We ran PBEsol on the (11-20) surface of In2PAs (R3m) (6.3 Å thin film) and found that its ionisation energy is 5.06 eV.
When the (001) surface of Cs2AgF4 (I4/mmm) (14.8 Å thin film) is calculated with r2SCAN, the mean density of states in a window of roughly ±0.2 eV centred on EF is 0.461 states/eV per atom.